Calculated properties

With hybrid DFT (HSE06), we obtain for a Sr_Sn center in SnSr2S4 (Ama2) a (3+/2+) CTL above the VBM of 0.41 eV, a (3+/2+) CTL below the CBM of 3.20 eV, a (2+/0) CTL above the VBM of 1.25 eV, a (2+/0) CTL below the CBM of 2.36 eV, a (0/2-) CTL above the VBM of 1.64 eV and a (0/2-) CTL below the CBM of 1.96 eV.

Calculations on a random solid solution of V0.25Mn0.75B2 (P6/mmm) with DFT (r2SCAN) yield an average first-neighbour V–B interatomic distance of 2.30 Å and an average first-neighbour Mn–B interatomic distance of 2.30 Å.

With DFT (r2SCAN), we obtain for the (10-10) face of Al3PdNiCoZr3 (P-6) (Al-terminated, with NiAl beneath) an E_vac − EF of 4.16 eV.

Calculations on an In_Sn center in Sn2Ba3 (P43212) with r2SCAN with HSE06 band edges yield an unpaired electron count at charge +1 of 2, an unpaired electron count at charge 0 of 1 and an unpaired electron count at charge -1 of 0.00.

Calculations on the (010) face of M-gadolinium tantalate (terminated by 2 O, with Gd beneath) with DFT (r2SCAN) yield an isotropic surface stress f (tensile positive) of 1.1 N/m.

With DFT (r2SCAN), we obtain for Ta as a dilute alloying solute in Al7Co2Mn2 (C2/m) (remark: it replaces Co; with a chemical potential of -1.03 eV for the replaced atom) an impurity solution energy relative to its pure element of 0.23 eV.

Calculations on an Al_Si center in lanthanum disilicate (La2Si2O7) (P1) (site 1a at 0.58 0.44 0.36) with r2SCAN with HSE06 band edges yield an emission FWHM at 300 K for electron capture in charge state 0 of 0.73 eV.

Experiment gives Y3Ga5O12 (Ia-3d) a band gap of 6.6 eV (garnet, 298 K). With DFT (r2SCAN), we obtain for yttrium gallium garnet (Y3Ga5O12) (Ia-3d) a calculated band-gap energy of 4.27 eV.

Calculations on a Cl_O center in gallium vanadate (GaVO4) (Cmcm) (site 8f at 0 0.24 0.03) with hybrid DFT (HSE06) yield a (+/0) CTL above the VBM of 2.48 eV and a (+/0) CTL below the CBM of 2.28 eV.

Calculations on a random solid solution of (Ni0.25Mg0.75)2V2O7 (P21/c) with r2SCAN+U yield a cell volume per atom of 11.6 A^3/atom.

With DFT (r2SCAN), we obtain for the (010) surface of SiB3 (Imma) (ending in half a plane of Si over Si) an out-of-plane displacement of outer silicon atoms (positive away from the slab centre) of -0.77 Å.

Calculations on the (0001) face of shandite-type In2Rh3S2 (terminated by half a plane of In, with S beneath) with DFT (r2SCAN) yield an E_vac − EF of 4.71 eV.

With DFT (r2SCAN), we obtain for the (001) face of cadmium germanium nitride (CdGeN2) (I-42d) (terminated by half a plane of N, with CdGe beneath, from the bulk band edges) an IP of 6.93 eV.

With DFT (r2SCAN), we obtain for the (100) face of Al4CoLa (Pmma) (terminated by half a plane of Al, with Al and LaCoAl beneath) an out-of-plane displacement of outer aluminum atoms (positive away from the slab centre) of -0.12 Å.

With r2SCAN+rVV10, we obtain for the (10-110) face of rhombohedral GST124 (Te-terminated, with Sb beneath) an isotropic surface stress f (tensile positive) of 0.0 N/m.

With r2SCAN+U, we obtain for a random solid solution of (Fe0.75Ti0.25)2O3 (R-3c) a cell volume per atom of 10.3 A^3/atom.

With DFT (r2SCAN), we obtain for O_i-Ti_Hf in hafnium oxide (HfO2) (Pca21) (remark: Ti_Hf–O_i(-6) may not be converged) a (4-/6-) CTL above the VBM of 5.06 eV.

Calculations on a V_Ga center in gallium germanium telluride (GaGeTe) (R-3m) with r2SCAN+rVV10 with HSE06 band edges (remark: further charges may be stable) yield a zero-phonon line energy E_ZPL for capture of a hole by the defect with charge -2 of 0.64 eV, a structural relaxation energy after a defect of charge -2 captures a hole of 0.31 eV, a mean phonon energy ħω for hole capture at q = -2 of 9 meV, a lower limit of the Huang-Rhys parameter for hole capture at q = -2 of 34.0, a classical barrier ΔEb for non-radiative hole capture in the -2 charge state of 0.09 eV and a free-to-bound emission peak (radiative hole capture, initial q = -2) of 0.33 eV.

Calculations on the (010) face of NiHoGe2 (Cmcm) (Ge-terminated, with Ho beneath) with DFT (r2SCAN) yield an E_vac − EF of 4.87 eV.

With r2SCAN with HSE06 band edges, we obtain for an As_S center in Zn3P2S8 (P-4n2) (site 8i at 0.02 0.75 0.86, in the growth that favours it most) an E_f(q = +3, EF = E_VBM) of 1.61 eV, an E_f(q = +2, EF = E_VBM) of 1.43 eV, an E_f(q = +1, EF = E_VBM) of 1.51 eV, an E_f(q = 0, EF = E_VBM) of 2.17 eV and an E_f(q = -1, EF = E_VBM) of 3.62 eV.

With hybrid DFT (HSE06), we obtain for a Li_Sr center in Ba6SrZrB6O18 (R-3) (remark: further charges may be stable) a (0/-) CTL above the VBM of 0.86 eV and a (0/-) CTL below the CBM of 5.02 eV.

Calculations on the gallium–tantalum anti-site defect pair in Ga2Ta3 (P4/mbm) (charge: 0) with DFT (r2SCAN) yield an antisite pair formation energy (nearby sites) of 4.42 eV.

Calculations on a Cl_i center in BaCl2·H2O (Pnma) with r2SCAN with HSE06 band edges yield a ZPL energy for electron capture by the 0 charge state of 4.95 eV, a Franck-Condon shift dFC for capture of an electron by a center of charge 0 of 2.55 eV, a luminescence peak if a centre of charge 0 captures an electron radiatively of 2.40 eV and an emission FWHM at 300 K for electron capture in charge state 0 of 0.90 eV.

Experimentally, Cu2ZnSnS4 (I-4) has an ionisation energy of 5.28 eV (single crystal, XPS). With DFT (r2SCAN), we obtain for the (110) face of CZTS (Cu2ZnSnS4) (I-42m) (Cu2S2-terminated, with ZnSnS2 beneath, from the bulk band edges) an IP of 5.69 eV.